First-principles data

the reaction NH3* + Cl* → NH2* + HCl* on Ru(0001) was studied in RPBE//rev-vdW-DF2 (remark: not checked against measurements), where its reaction energy (each species adsorbed separately) equals 1.78 eV.